DFT results

Q: What does WC give for the (110) surface of MgTiIrAl (F-43m) (13.1 Å film)?
A: The computed band gap is 0.0 eV.

Task: estimate the LDA result for Ga6PSb2As3 (P1) (remark: doubtful: the result may owe much to the strain of another method's geometry).
Answer: computed band gap 0.0 eV

Q: What does optB86b-vdW give for the Y3PdAg2(1 1 0) surface (P4/mmm) (thickness t = 10.0 Å)?
A: The computed band gap is 0.0 eV.

Task: estimate the r2SCAN+D3(BJ) result for the (100) surface of Cd3Hg2S4Te (Imm2) (8.5 Å film).
Answer: computed band gap 1.1 eV

Q: What does PBEsol give for Ba12AlZn2 (I4/m)?
A: The computed band gap is 0.0 eV.

Q: What does HSE06 give for the Fe2PtPdNi2(1 0 1) surface (P4/mmm) (thickness t = 7.7 Å)?
A: The computed band gap is 0.0 eV.

Task: estimate the PBEsol result for the Au2AgZn(11-20) surface (R-3m) (thickness t = 4.3 Å).
Answer: computed band gap 0.0 eV

Task: estimate the HSE06 result for LaPdAuGe2 (P4/nmm).
Answer: computed band gap 0.0 eV

Task: estimate the HSE06 result for Ni3AgSn2Bi (Cm).
Answer: computed band gap 0.0 eV

Task: estimate the HSE06 result for the Ti6N5(1 1 0) surface (C2/m) (thickness t = 12.8 Å).
Answer: computed band gap 0.0 eV

Q: What does SOGGA give for Ti2CSb (P63/mmc)?
A: The computed band gap is 0.0 eV.

Task: estimate the HISS result for a (11-20) film of CaLa2Ir (about 8 Å thick (on the ordered crystal's own axes), with Ba for the outermost Ca).
Answer: computed band gap 0.0 eV

Task: estimate the HSEsol+SOC result for rock-salt barium telluride.
Answer: computed band gap 1.9 eV

Task: estimate the HSE06 result for the Sb5Se8(0 0 1) surface (F-43m) (thickness t = 11.7 Å).
Answer: computed band gap 0.0 eV

Q: What does PBEsol give for CrIrNi (P21/m)?
A: The computed band gap is 0.0 eV.

Q: What does LDA give for HfScAs (Pmm2)?
A: The computed band gap is 0.0 eV.